Within r²SCAN, an In atom (neighbours O at 2.09, 2.13, 2.17 and 2.20 Å; nearest metal In at 3.14 Å; 2.19 Å from the defect) with the most spin in its sphere at an O vacancy (charge +1; the missing O was bonded to 2 In, 1 Ga and 1 Zn; nearest metals In at 2.1 Å, In at 2.2 Å, Ga at 2.4 Å, Zn at 2.5 Å and In at 3.2 Å) in amorphous InGaZnO4 (a-InGaZnO4) (remark: not checked against measurements; a learned potential made the glass; this method's Ga and In couplings were 30 to 70% too small in two measured radicals; the isotropic part lacks core polarization; this form is never the stable one in HSE06) is found to have an isotropic ¹¹⁵In hyperfine coupling of 2495 MHz, a principal ¹¹⁵In hyperfine value (smallest in size) of 2438 MHz, a principal ¹¹⁵In hyperfine value (middle in size) of 2443 MHz and a principal ¹¹⁵In hyperfine value (largest in size) of 2605 MHz.